{"formula": "ZrPdSi₂", "sg": "#31", "case": "uniaxial strain ε = +2% along [001]", "xc": "revTPSS", "electronic density of states near the Fermi level (within about 0.2 eV) [states/eV per atom]": 0.283}
{"formula": "VSe₂ (vanadium diselenide)", "case": "2D sheet", "xc": "GGA-PBEsol", "E_f [eV atom⁻¹]": -0.7}
{"formula": "TaPtS₄", "case": "2D sheet, biaxially strained in plane by +3%", "xc": "PET-MAD-S 1.6 (machine-learned potential)", "lowest optical phonon frequency at Γ (imaginary shown as negative) [cm⁻¹]": -57.64}
{"formula": "antiperovskite Sc₃InC", "sg": "#221", "xc": "GGA-PBE", "G_Hill [GPa]": 82.06, "VRH Young's modulus [GPa]": 192.5, "elastic constant C11 [GPa]": 212.3, "elastic constant C12 [GPa]": 41.11, "elastic constant C44 [GPa]": 79.76, "ν_H": 0.173}
{"formula": "LuScTa₂O₈", "sg": "#3", "xc": "GGA-PBE", "average volume per atom [Å³/atom]": 12}
{"formula": "La₅Pb₃", "sg": "#193", "case": "-1.2% equibiaxial strain in (0001)", "xc": "GGA-PBE", "average volume per atom [Å³/atom]": 35}
{"formula": "tetragonal zinc difluoride", "case": "[001]–[100] shear strain: +0.75%", "measured": "unstrained ZnF2 (rutile, P42/mnm): refractive index = 1.497 (single crystal)", "xc": "GGA-PBE", "lowest optical phonon frequency at Γ (imaginary shown as negative) [cm⁻¹]": 71.32, "mean clamped-ion dielectric constant": 2.567, "zero-frequency electronic refractive index (directional average)": 1.602}
{"formula": "LaAl₃O₆", "sg": "#146", "case": "at the lattice parameters of InAl₃O₆", "xc": "GGA-PBE", "elastic constant C33 [GPa]": 392.3, "elastic constant C44 [GPa]": 92.61, "ν_H": 0.280, "longitudinal wave velocity of the polycrystalline aggregate [km/s]": 8.531, "transverse sound velocity v_t of the polycrystalline aggregate [km/s]": 4.720, "Debye temperature Θ_D from the average sound velocity [K]": 733.2}
{"formula": "Ba₂RuTaO₆", "sg": "#123", "case": "+3% biaxial strain in (001), no Poisson relaxation", "xc": "HSE", "max. atomic spin moment m_s [Bohr magnetons]": 0.786}
{"formula": "rock-salt ZrN", "sg": "Fm-3m", "case": "-1.5% biaxial strain in the (001) plane", "xc": "RPBE", "lowest optical phonon frequency at Γ (imaginary shown as negative) [cm⁻¹]": 447.2}
{"formula": "In₆Te₂Se₃S", "sg": "#8", "xc": "PBE+D3(BJ)", "E_f [eV atom⁻¹]": -0.4}
{"formula": "Pb₃C₂Ge", "sg": "#186", "xc": "PET-OMat-S (machine-learned potential)", "average volume per atom [Å³/atom]": 23}